Computed values

| crystal | symmetry | case | method | remark | highest optical phonon frequency at Γ [cm^-1] |
|---|---|---|---|---|---|
| Ca2Hf2S3O3 | Fmm2 | - | PET-OMat-S (machine-learned potential) | without LO-TO splitting | 710 |
| Cl4 I2 Rb2 Sn1 | I4/mmm | - | DFT-PBEsol | without LO-TO splitting | 280 |
| C4H4N8O2 | P21/c | P = 6 GPa | HSE06+D3(BJ) | without LO-TO splitting | 3394 |
| Mo2 Se8 Sn1 W1 | P3m1 | - | rVV10 | without LO-TO splitting | 321 |